Compound  Symmetry  System  Theory  Remark  Result
Al₂Fe₂₁B₆  #225  interstitial F atom  r2SCAN  -  binding energy of one added F atom 1.02 eV; volume that one added F atom takes up 11.6 Å³; change of the cell's net moment with one F atom added 2.23 μB
CuGa5O8  F-43m  interstitial F  r2SCAN  -  binding energy of one added F atom 1.72 eV; volume that one added F atom takes up 6.4 Å³; change of the cell's net moment with one F atom added 1.47 μB
Mn4Si7  P-4c2  interstitial F  r2SCAN  with the framework broken  binding energy of one added F atom -0.47 eV
W₅N₆  #193  interstitial F atom  r2SCAN  -  binding energy of one added F atom -0.43 eV; volume that one added F atom takes up 4.8 Å³; change of the cell's net moment with one F atom added 0.00 μB
Ru₂CaB₂  #139  interstitial F atom  r2SCAN  -  binding energy of one added F atom 3.45 eV; volume that one added F atom takes up 7.5 Å³; change of the cell's net moment with one F atom added 0.00 μB
Hf₂Te₃  #148  interstitial F atom  r2SCAN+rVV10  -  binding energy of one added F atom 2.96 eV; volume that one added F atom takes up 13.9 Å³; change of the cell's net moment with one F atom added 0.00 μB
L12 AgCu₃  -  interstitial F atom  revTPSS  -  binding energy of one added F atom 0.75 eV; volume that one added F atom takes up 12.0 Å³; change of the cell's net moment with one F atom added 0.00 μB
Al₇Ta₆  #166  interstitial F atom  r2SCAN  -  binding energy of one added F atom 1.46 eV; volume that one added F atom takes up 11.8 Å³; change of the cell's net moment with one F atom added 0.00 μB